First-principles data

r2SCAN+rVV10 predicts that the reaction AsH3(g) + Cl* → AsH2* + HCl(g) (exchange with a surface group; the two bonds swap partners) at a surface Ge atom next to Si on chlorine-covered Si(001) with a (2×1) reconstruction (2.36 nm² supercell) (remark: not checked against measurements; includes a rearrangement after desorption) has a desorption energy of the gaseous product of -0.17 eV.
HSE06-D3(BJ)//r2SCAN+rVV10 with a ωB97M-V cluster correction gives the etch step (*O)3SiCl + HF(g) + H2O(g) → (*O)2SiClF + *OH + H2O(g) (HF breaking the Si-O back bond, with H2O as the proton's relay) on α-cristobalite SiO2(101) with 4.9 single silanols per nm² (1.63 nm² cell) (remark: not checked against measurements; a better way to the gas may need less) a desorption energy of the gaseous product of 0.45 eV.
ωB97M-V//r2SCAN+rVV10 with a CCSD(T) cluster correction gives the reaction O-H* + GaMe3 → O-GaMe2* + CH4 (first ligand exchange) on OH/H-terminated Si(100)-(2×1), one of each per dimer, with all OH groups on the same side of the dimer row (1.18 nm² surface cell) (remark: not checked against measurements; includes a rearrangement after desorption) a desorption energy of the gaseous product of -0.11 eV.
RPBE//r2SCAN+rVV10 gives the etch step *RuO3 + *Cl → RuO3Cl(g) (the Ru is an adatom, and takes Cl from the terrace) on Ru(0001) with its terrace covered by 4.0 Cl per nm² (1.01 nm² surface cell) (remark: not checked against measurements; a structure isn't fully relaxed; the open-shell product is less sure) a desorption energy of the gaseous product (from its lowest adsorbed form found) of 3.15 eV.
RPBE//r2SCAN+rVV10 gives the reaction O-H* + Ru(EtCp)2 → O-Ru(EtCp)* + EtCpH (first ligand exchange) on hydroxylated α-Al₂O₃ substrate, (0001) face, bridging OH site density 15.3 nm⁻² (1.37 nm² surface cell) (remark: not checked against measurements; includes a rearrangement after desorption) a desorption energy of the gaseous product of -1.87 eV.
RPBE//r2SCAN+rVV10 gives the reaction O-H* + AlEt3 → O-AlEt2* + C2H6 (first ligand exchange) on hydroxylated m-HfO₂(1̄11) (2.3 terminal OH nm⁻², 2.3 bridging OH nm⁻²) (1.31 nm² surface cell) (remark: not checked against measurements; includes a rearrangement after desorption; other bonds change too) a desorption energy of the gaseous product of -0.62 eV.